formula & case & theory & result \\
\hline
monoclinic (P21/c) ZrO2 with Sr on 6.25% of the cation sites and compensating vacancies on 3.12% of the O sites & clamped to the polar phase's (001) plane at 0% biaxial strain, in its own lowest orientation, one quasi-random Zr30Sr2O62 cell & r2SCAN+rVV10 & average dynamical charge of Sr, Born (transverse) 2.65 e; average dynamical charge of Zr, Born (transverse) 5.24 e; average dynamical charge of O, Born (transverse) -2.62 e \\
polar orthorhombic (Pca21) ZrO$_{2}$ with Sr on 3.12% of the cation sites and compensating vacancies on 1.56% of the O sites & (111) film, ε$_{xx}$ = ε$_{yy}$ = -2%, single SQS cell (Zr$_{31}$SrO$_{63}$) & r2SCAN+rVV10 & average dynamical charge of Sr, Born (transverse) 2.67 e; average dynamical charge of Zr, Born (transverse) 5.35 e; average dynamical charge of O, Born (transverse) -2.67 e \\
polar orthorhombic (Pca21) Hf$_{0.5}$Zr$_{0.5}$O$_{2}$ with Sr on 6.25% of the cation sites and compensating vacancies on 3.12% of the O sites & (111) film, ε$_{xx}$ = ε$_{yy}$ = -2%, single SQS cell (Hf$_{15}$Zr$_{15}$Sr$_{2}$O$_{62}$) & r2SCAN+rVV10 & average dynamical charge of Sr, Born (transverse) 2.64 e; average dynamical charge of Hf, Born (transverse) 5.21 e; average dynamical charge of Zr, Born (transverse) 5.26 e; average dynamical charge of O, Born (transverse) -2.62 e \\
Sr-doped m-Hf$_{0.5}$Zr$_{0.5}$O$_{2}$ (P21/c), 6.25 cat% Sr, with 3.12% compensating O vacancies & stress-free, Hf$_{15}$Zr$_{15}$Sr$_{2}$O$_{62}$ SQS supercell, one configuration & r2SCAN+rVV10 & average dynamical charge of Sr, Born (transverse) 2.67 e; average dynamical charge of Hf, Born (transverse) 5.13 e; average dynamical charge of Zr, Born (transverse) 5.19 e; average dynamical charge of O, Born (transverse) -2.58 e \\
Sr-doped m-HfO$_{2}$ (P21/c), 3.12 cat% Sr, with 1.56% compensating O vacancies & film constrained in plane to the (111) net of the polar phase, biaxially strained by +2%, own lowest-energy orientation, alloy modeled by one Hf$_{31}$SrO$_{63}$ SQS & r2SCAN+rVV10 & average dynamical charge of Sr, Born (transverse) 2.69 e; average dynamical charge of Hf, Born (transverse) 5.13 e; average dynamical charge of O, Born (transverse) -2.57 e \\